First-principles data

Within PBEsol, Sb substituting for Si in Cs2SiF6 in Fm-3m (1 in 4) is found to have a total spin moment ms of the cell of 1 μB and a highest spin magnetic moment among all atomic sites of 0.156 μB. Within EV93, a S_{Ge} center in B20 RuGe in P213 (1 in 16) (remark: doubtful: a missing or small moment may come from starting with too little spin, or none) is found to have a total spin moment ms of the cell of 0.028 μB and a highest spin magnetic moment among all atomic sites of 0.007 μB. A Fe_{Cd} center in greenockite (cadmium sulfide) (1 in 18) was studied in LDA (remark: doubtful: the moment doesn't fit the electron count, so bands are partly filled on this k-mesh), where its total spin moment ms of the cell equals 4.198 μB and its highest spin magnetic moment among all atomic sites equals 3.360 μB. Within PBEsol, a P_{S} center (next to 2 Be) in beryllium mercury zinc sulfide (BeHgZnS3) in Imm2 (1 in 15) is found to have a total spin moment ms of the cell of 0.926 μB and a highest spin magnetic moment among all atomic sites of 0.168 μB. Within r2SCAN50, a neutral Zr-on-Ba antisite in Ba2ZrTiO6 in Fm-3m (30-atom cell) is found to have a total spin moment ms of the cell of 2 μB and a highest spin magnetic moment among all atomic sites of 0.779 μB. A Zr_{Y} center in yttrium manganese sulfide (Y2MnS4) in I41/amd (1 in 8) was studied in r2SCAN (remark: doubtful: the moment doesn't fit the electron count, so bands are partly filled on this k-mesh), where its total spin moment ms of the cell equals 19.11 μB and its highest spin magnetic moment among all atomic sites equals 4.402 μB. A neutral H vacancy (site 2 of 2) in H2CuSeO5 in P-1 (36-atom cell) was studied in PBEsol+D3(BJ) (remark: doubtful), where its total spin moment ms of the cell equals 1 μB and its highest spin magnetic moment among all atomic sites equals 0.597 μB. A neutral Fe_{Sn} center in Ta-Mn-Fe-Sn compound TaMnFeSn in F-43m (32-atom cell) was studied in MS1 (remark: doubtful: the moment doesn't fit the electron count, so bands are partly filled on this k-mesh), where its total spin moment ms of the cell equals 32.58 μB and its highest spin magnetic moment among all atomic sites equals 2.625 μB. Within SOGGA, a neutral V_{Sc} center (site 2 of 2) in lanthanum scandium oxide (La3ScO6) in R-3 (40-atom cell) is found to have a total spin moment ms of the cell of 3 μB and a highest spin magnetic moment among all atomic sites of 0.121 μB. Within PBEsol, an O_{F} center (next to 1 Fe and 2 Mg) in magnesium iron fluoride (MgFeF4) in C2/c (1 in 16) is found to have a total spin moment ms of the cell of 17 μB and a highest spin magnetic moment among all atomic sites of 3.642 μB. A neutral V_{Sc} center (6-fold site) in scandium aluminum oxide (Sc3AlO6) in C2/m (40-atom cell) was studied in PBEsol, where its total spin moment ms of the cell equals 2.942 μB and its highest spin magnetic moment among all atomic sites equals 0.576 μB. Within LDA, a neutral Mg_{Sn} center (site 1 of 2) in Cs-Rb-Mg-Sn compound CsRbMgSn in Amm2 (32-atom cell) is found to have a total spin moment ms of the cell of 0.000 μB and a highest spin magnetic moment among all atomic sites of 0.000 μB.